When C₁₇H₁₁BCl₂F₂N₂O₂ (P1̄) is calculated with r2SCAN+rVV10, the average volume of carbon atoms by Bader partitioning is 9.9 Å^3, the average volume of hydrogen atoms by Bader partitioning is 6.1 Å^3, the average volume of boron atoms by Bader partitioning is 1.2 Å^3, the average volume of oxygen atoms by Bader partitioning is 16.1 Å^3, the average volume of nitrogen atoms by Bader partitioning is 11.6 Å^3 and the average volume of chlorine atoms by Bader partitioning is 29.0 Å^3.